amorphous SiO2 bearing 4.1 silicon-bound CH3 groups per square nanometer, C atom (in a molecule with no bond to the surface; bonded to O and 2 C; one of 2 alike) of intact adsorbed hexafluoroacetylacetone (enol), 0.69 nm⁻² coverage by HSE06 ΔSCF on r2SCAN+rVV10 geometries (remark: not checked against measurements; one small patch, and a learned potential made the glass; at best metastable, as a reacted form is lower) => chemical shift in C 1s binding energy against C bonded to O and 2 C in gaseous 1,1,1,5,5,5-hexafluoro-2,4-pentanedione (bonds of 1.23, 1.43 and 1.54 Å to heavy atoms) -1.37 eV